Simulation summary

Task: estimate the r²SCAN result for the (211) facet of Mn2Pd (No. 227) (remark: perhaps lowered by a distortion).
Answer: surface energy 0.38 J/m2

Task: estimate the r²SCAN result for the (100) facet of TaNb3Be4B4 (No. 101).
Answer: surface energy 3.61 J/m2

Q: What does r²SCAN give for the (11-22) facet of antimony dioxide (SbO2) (No. 187)?
A: The surface energy is 0.37 J/m2.

Q: What does r²SCAN+rVV10 give for the (111) facet of Cu3AsTe4 (No. 121)?
A: The surface energy is 0.47 J/m2.

Task: estimate the r²SCAN result for the (10-10) facet of ZrNb3Fe8 (No. 164).
Answer: surface energy 2.61 J/m2

Q: What does r²SCAN give for the (310) surface of Be2Sc3O2N3 (Cmc21)?
A: The surface energy is 1.39 J/m2.

Task: estimate the r²SCAN result for the (101) facet of Fe2NiCu (No. 123).
Answer: surface energy 2.37 J/m2

Q: What does r²SCAN give for the (331) facet of Cs2AgI (No. 225)?
A: The surface energy is 0.16 J/m2.

Task: estimate the r²SCAN+rVV10 result for the (110) facet of Pd2CdPb (No. 225).
Answer: surface energy 1.02 J/m2

Task: estimate the r²SCAN result for the (001) facet of FeV2O4 (No. 141).
Answer: surface energy 1.18 J/m2

Q: What does r²SCAN give for the (001) surface of Cu3Pt2GaIr6S16 (I-42m) (remark: may be polar)?
A: The surface energy is 0.90 J/m2.

Task: estimate the r²SCAN result for the (001) facet of alumotantite (aluminum orthotantalate).
Answer: surface energy 1.34 J/m2

Task: estimate the r²SCAN result for the (100) facet of LuVRu4Sn2 (No. 123).
Answer: surface energy 1.98 J/m2

Q: What does r²SCAN give for the (01-15) surface of TiTaN3 (R3c)?
A: The surface energy is 1.70 J/m2.

Task: estimate the r²SCAN result for the (111) surface of Co4ZnGa3 (Im-3m).
Answer: surface energy 1.95 J/m2

Task: estimate the r²SCAN+rVV10 result for the (10-10) surface of Cs3Eu2Cl9 (P-3m1).
Answer: surface energy 0.22 J/m2